With DFT (r2SCAN), we obtain for cubic WSi (P213, No. 198) a states at Fermi level with spin-orbit coupling of 0.53 per eV per atom and a cohesive energy with spin-orbit coupling of 6.27 eV/atom.